DFT results

| crystal | symmetry | theory | result |
|---|---|---|---|
| CCdO6Re | P-1 | r2SCAN meta-GGA | ε∞ 2.88; lowest optical phonon frequency ω_opt(Γ) 53 cm⁻¹; top of the phonon spectrum at Γ with the LO–TO correction applied 1678 cm⁻¹ |
| B3C3Lu5O18 | P3 | r2SCAN meta-GGA | ε∞ 2.93; lowest optical phonon frequency ω_opt(Γ) 38 cm⁻¹; top of the phonon spectrum at Γ with the LO–TO correction applied 1624 cm⁻¹ |
| Sc2O2S | P63/mmc | r2SCAN meta-GGA | ε∞ 5.81; lowest optical phonon frequency ω_opt(Γ) 99 cm⁻¹; top of the phonon spectrum at Γ with the LO–TO correction applied 624 cm⁻¹ |
| Li2ZnF4 | C2/m | r2SCAN meta-GGA | ε∞ 2.00 |